DFT results

PBE predicts that a sheet of HfVSe2Te2 (remark: doubtful: it includes the strain energy of another functional's geometry) has an energy of formation of -0.76 eV/atom.

PBE gives CsCrP2Se7 (C2) an energy of formation of -0.42 eV/atom.

LDA predicts that ordered InTe0.25Se0.5S0.25 (P3m1) (remark: doubtful: it includes the strain energy of another functional's geometry) has an energy of formation of -0.43 eV/atom.

MACE-MPA-0 (machine-learned potential) gives Dion–Jacobson layered perovskite Nb2LaCsO7 an energy of formation of -2.93 eV/atom.

PBEsol gives ordered Hf0.25Zr0.5Ti0.25O2 (P-42m) an energy of formation of -3.42 eV/atom.

PBEsol gives ZrGe2SiO8 (Cmm2) an energy of formation of -2.31 eV/atom.

AM05 predicts that Co3Ir (R-3m) (remark: doubtful: it includes the strain energy of another functional's geometry) has an energy of formation of 0.12 eV/atom.

revPBE predicts that ordered Ba0.5Sr0.5Cu2O2 (I-4m2) (remark: doubtful: it includes the strain energy of another functional's geometry) has an energy of formation of -1.20 eV/atom.

PBEsol predicts that monoclinic TaLaO4 (remark: doubtful: it includes the strain energy of another functional's geometry) has an energy of formation of -3.40 eV/atom.

SevenNet-l3i5 (machine-learned potential) gives ordered In2Hf0.5Zr0.5SiO7 (Cm) an energy of formation of -2.35 eV/atom.

r2SCAN predicts that YAgTi2O6 (Pmn21) has an energy of formation of -3.02 eV/atom.

PBE+U predicts that CrNaCsO3 (Cmcm) has an energy of formation of -1.94 eV/atom.